Calculations on the (001) surface of zabuyelite (Li2CO3) in C2/c (11.5 Å film) with DFT-PBEsol (remark: doubtful: it includes the strain energy of another functional's geometry) yield a γ_surf of 0.32 J/m2.

With DFT-PBEsol, we obtain for the (001) surface plane of cubic Fe in Fm-3m, #225 (t_film = 8.5 Å) (remark: doubtful) a γ_surf of 2.93 J/m2. In the lab, Fe (phase not stated) shows a mean surface energy of 2.1 J/m² (generally measured just below melting point).

With DFT (LDA), we obtain for the (110) surface of MnFe in Pm-3m (7.8 Å film) (remark: doubtful) a γ_surf of 2.98 J/m2.

Calculations on the (11-20) surface plane of rhombohedral CdSnTe2 in R-3m, #166 (t_film = 4.4 Å) with DFT-PBE yield a γ_surf of 0.10 J/m2.

Calculations on the (100) surface of CoCuGe2 in Pmn21 (3.5 Å film) with PET-OMat-S (machine-learned potential) yield a γ_surf of 1.06 J/m2.

With MACE-MPA-0 (machine-learned potential), we obtain for the (110) surface plane of tetragonal NiFe in P4/nmm, #129 (t_film = 7.0 Å) a γ_surf of 2.47 J/m2.

With DFT-PBE, we obtain for the (110) surface plane of tetragonal NbS2 in P42/mnm, #136 (t_film = 8.5 Å) (remark: doubtful: it includes the strain energy of another functional's geometry) a γ_surf of 0.26 J/m2.

Calculations on the (11-20) surface plane of delafossite PdCoO2 in R-3m, #166 (t_film = 4.3 Å) with PET-MAD-S 1.6 (machine-learned potential) yield a γ_surf of 2.01 J/m2.

With DFT (LDA), we obtain for the (010) surface plane of orthorhombic TiSiO4 in Cmmm, #65 (t_film = 12.5 Å) a γ_surf of 1.29 J/m2.

Calculations on the (11-20) surface plane of ilmenite-type ZnGeO3 (t_film = 5.0 Å) with PET-MAD-S 1.6 (machine-learned potential) yield a γ_surf of 1.25 J/m2.

With DFT-PBEsol, we obtain for the (11-20) surface plane of rhombohedral PbSnSe2 in R-3m, #166 (t_film = 6.4 Å) a γ_surf of 0.55 J/m2.

With MACE-MPA-0 (machine-learned potential), we obtain for the (010) surface of PtPdGeSi in Pmc21 (18.3 Å film) a γ_surf of 1.44 J/m2.

With r2SCAN+D3(BJ)-ATM, we obtain for the (10-10) surface of MoN in P63/mmc (4.9 Å film) a γ_surf of 2.34 J/m2.

With DFT-PBE, we obtain for the (100) surface of Ga2Al3P3As2 in Imm2 (7.9 Å film) a γ_surf of 0.74 J/m2.

Calculations on the (11-20) surface plane of rhombohedral ordered Hg0.5Zn0.5Te in R3m, #160 (t_film = 6.7 Å) with PBE+D3 (remark: doubtful: it includes the strain energy of another functional's geometry) yield a γ_surf of 0.33 J/m2.

With DFT-PBEsol, we obtain for the (010) surface of SrCaSn in Pnma (5.1 Å film) a γ_surf of 0.64 J/m2.

Calculations on the (001) surface plane of monoclinic Mg2ZnO3 in C2/m, #12 (t_film = 17.0 Å) with vdW-DF-C09 (remark: doubtful: it includes the strain energy of another functional's geometry) yield a γ_surf of 1.88 J/m2.

With SCAN, we obtain for the (11-20) surface plane of rhombohedral HgCdSeTe in R3m, #160 (t_film = 4.6 Å) (remark: doubtful: it includes the strain energy of another functional's geometry) a γ_surf of 0.19 J/m2.

Calculations on the (110) surface plane of galena (PbS) in Fm-3m, #225 (t_film = 8.5 Å) with DFT-r2SCAN (remark: doubtful: it includes the strain energy of another functional's geometry) yield a γ_surf of 0.29 J/m2.

Calculations on the (100) surface of Zn2CdS3 in Cmc21 (11.9 Å film) with DFT-PBEsol (remark: doubtful: it includes the strain energy of another functional's geometry) yield a γ_surf of 0.53 J/m2.

With PET-MAD-S 1.6 (machine-learned potential), we obtain for the (110) surface plane of tetragonal BeZnSe2 in I-42d, #122 (t_film = 3.9 Å) a γ_surf of 0.40 J/m2.

Calculations on the (111) surface of Au in Im-3m (8.4 Å film) with DFT-PBEsol yield a γ_surf of 1.21 J/m2. Experiment gives Au (Fm-3m) a mean surface energy of 1.4 J/m² (solid-vapor).

With DFT-PBEsol, we obtain for the (11-20) surface plane of hexagonal MnCo in P-6m2, #187 (t_film = 7.3 Å) (remark: doubtful) a γ_surf of 3.83 J/m2.

Calculations on the (10-10) surface plane of hexagonal PtVSi in P63/mmc, #194 (t_film = 10.9 Å) with MACE-MPA-0 (machine-learned potential) yield a γ_surf of 1.62 J/m2.